First-principles data

aluminum substituting for zinc near the interface of amorphous HfO2 on amorphous InGaZn4O7, a-InGaZn4O7 side of interface 1, d = 6.8 Å
functional: HSE06 hybrid DFT
remark: one site in one model; shallow levels aren't counted
stable charge state q for any EF in the a-InGaZn4O7 gap: 1 e